Simulation summary

Na$_6$OBr$_4$ (space group R-3c) / r2SCAN meta-GGA / Bader volume averaged over Na sites 9.7 Å³ / Bader volume averaged over O sites 20.1 Å³ / Bader volume averaged over Br sites 45.5 Å³
SC16 CuCl / r2SCAN meta-GGA / Bader volume averaged over Cu sites 13.1 Å³ / Bader volume averaged over Cl sites 21.5 Å³
Mg$_{16}$AuAl$_{12}$ intermetallic (space group Cm) / r2SCAN meta-GGA / Bader volume averaged over Mg sites 8.0 Å³ / Bader volume averaged over Au sites 40.2 Å³ / Bader volume averaged over Al sites 33.0 Å³
La3UO6Cl3 (space group P63/m) / r2SCAN meta-GGA / Bader volume averaged over La sites 18.3 Å³ / Bader volume averaged over U sites 14.1 Å³ / Bader volume averaged over O sites 12.4 Å³ / Bader volume averaged over Cl sites 26.5 Å³
Th$_2$Cd$_3$Sn$_3$ intermetallic (space group Pmmm) / r2SCAN meta-GGA / Bader volume averaged over Th sites 25.0 Å³ / Bader volume averaged over Cd sites 24.0 Å³ / Bader volume averaged over Sn sites 28.8 Å³
V3Cr3As2 (space group R32) / r2SCAN meta-GGA / Bader volume averaged over V sites 10.2 Å³ / Bader volume averaged over Cr sites 11.3 Å³ / Bader volume averaged over As sites 17.1 Å³
NbO2F (space group P-1) / r2SCAN meta-GGA / Bader volume averaged over Nb sites 9.2 Å³ / Bader volume averaged over O sites 16.6 Å³ / Bader volume averaged over F sites 15.0 Å³
C$_{12}$H$_{24}$Cl$_2$N$_4$NiO$_{18}$Sr$_2$ (space group P-1) / r2SCAN+U+rVV10 / Bader volume averaged over Cl sites 32.5 Å³
Ta$_4$MnNi intermetallic (space group I422) / r2SCAN meta-GGA / Bader volume averaged over Ta sites 16.5 Å³ / Bader volume averaged over Mn sites 14.1 Å³ / Bader volume averaged over Ni sites 14.8 Å³
CaB5O7F3 (space group Cmc21) / r2SCAN meta-GGA / Bader volume averaged over Ca sites 11.8 Å³ / Bader volume averaged over B sites 1.3 Å³ / Bader volume averaged over O sites 14.6 Å³ / Bader volume averaged over F sites 14.8 Å³
Li2CaZrF8 (space group I-4) / r2SCAN meta-GGA / Bader volume averaged over Li sites 3.1 Å³ / Bader volume averaged over Ca sites 11.0 Å³ / Bader volume averaged over Zr sites 9.3 Å³ / Bader volume averaged over F sites 13.8 Å³
C$_9$H$_{10}$N$_4$O (space group P-1) / r2SCAN+rVV10 / Bader volume averaged over C sites 9.5 Å³ / Bader volume averaged over H sites 5.2 Å³ / Bader volume averaged over O sites 14.5 Å³ / Bader volume averaged over N sites 16.7 Å³
TmNi4B (space group P6/mmm, hexagonal) / r2SCAN meta-GGA / Bader volume averaged over Tm sites 14.0 Å³ / Bader volume averaged over Ni sites 12.4 Å³ / Bader volume averaged over B sites 7.6 Å³
ScNpO$_3$ (scandium neptunium oxide) (space group Pnma) / r2SCAN+U / Bader volume averaged over Sc sites 8.1 Å³ / Bader volume averaged over Np sites 18.3 Å³ / Bader volume averaged over O sites 12.9 Å³
MnNi3Zn2 (space group P4/mmm) / r2SCAN meta-GGA / Bader volume averaged over Mn sites 10.8 Å³ / Bader volume averaged over Ni sites 12.5 Å³ / Bader volume averaged over Zn sites 11.3 Å³
LiTl2PaS4 (space group P2/m) / r2SCAN+rVV10 / Bader volume averaged over Li sites 3.9 Å³ / Bader volume averaged over Tl sites 28.7 Å³ / Bader volume averaged over Pa sites 18.8 Å³ / Bader volume averaged over S sites 29.1 Å³
MgMnHfSe4 (space group Imma) / r2SCAN meta-GGA / Bader volume averaged over Mg sites 7.0 Å³ / Bader volume averaged over Mn sites 12.6 Å³ / Bader volume averaged over Hf sites 13.4 Å³ / Bader volume averaged over Se sites 34.8 Å³
PbHfO$_3$ (lead hafnium oxide) (space group Pbam) / r2SCAN meta-GGA / Bader volume averaged over Pb sites 20.5 Å³ / Bader volume averaged over Hf sites 9.9 Å³ / Bader volume averaged over O sites 13.4 Å³
Ta$_3$SbP$_6$O$_{24}$ (space group R3) / r2SCAN meta-GGA / Bader volume averaged over Ta sites 9.0 Å³ / Bader volume averaged over Sb sites 15.7 Å³ / Bader volume averaged over P sites 2.8 Å³ / Bader volume averaged over O sites 16.6 Å³
Pt$_6$Ba$_2$SiB (space group R-3m) / r2SCAN meta-GGA / Bader volume averaged over Ba sites 22.7 Å³ / Bader volume averaged over Pt sites 21.2 Å³ / Bader volume averaged over Si sites 11.7 Å³ / Bader volume averaged over B sites 7.0 Å³
C$_{16}$H$_{12}$N$_6$O$_2$ (space group P2$_1$/c) / r2SCAN+rVV10 / Bader volume averaged over C sites 9.0 Å³ / Bader volume averaged over H sites 6.1 Å³ / Bader volume averaged over O sites 13.3 Å³ / Bader volume averaged over N sites 15.6 Å³
Sr$_2$CmSbO$_6$ (space group P2$_1$/c) / r2SCAN meta-GGA / Bader volume averaged over Sr sites 16.8 Å³ / mean Bader volume per curium atom 16.8 Å³ / Bader volume averaged over Sb sites 9.0 Å³ / Bader volume averaged over O sites 14.5 Å³
FeNi$_5$Ir$_2$ intermetallic (space group Pbam) / r2SCAN meta-GGA / Bader volume averaged over Fe sites 9.6 Å³ / Bader volume averaged over Ni sites 10.3 Å³ / Bader volume averaged over Ir sites 16.6 Å³
K$_2$Ni(H$_2$P$_2$O$_7$)$_2$·2H$_2$O (space group P-1) / r2SCAN+U / Bader volume averaged over K sites 20.7 Å³ / Bader volume averaged over Ni sites 8.8 Å³ / Bader volume averaged over H sites 1.5 Å³ / Bader volume averaged over P sites 2.9 Å³ / Bader volume averaged over O sites 17.0 Å³